First-principles data

formula & symmetry & system & functional & quadrupole coupling eQVzz/h of ⁶⁹Ga [MHz] & net spin on the atom (in its Voronoi cell) [electrons] \\
\hline
wurtzite GaN & P6_3mc, #186 & Cd_Ga–Mn_Ga, charge +1, spin 1, about Cs symmetry, nucleus: Ga with 4 N at 1.92 to 2.01 Å, 3.22 Å from the atom with the most spin, mean of 2 alike & PBEsol on HSE06 geometries & 27.6 & 0.012 \\